DFT results

According to optB88-vdW//rev-vdW-DF2, SiH4(ads) → SiH3(ads) + H(ads) on Mo(110) at a Cl precoverage of 8.9 nm⁻² (supercell area of 1.12 nm²) (remark: the same calculation in rev-vdW-DF2 missed its lab check on clean surfaces' barriers; the layer rearranges into a higher form than its reference, and a lower one may exist; the barrier may be far too high, as the top wasn't joined to the reactant; getting through the layer probably has a higher barrier; no saddle, as the path falls straight to the products) has a proposed-path E_max relative to infinitely separated product adsorbates of 0.24 eV and an E_max of the proposed path vs. gas-phase reactant of 0.44 eV.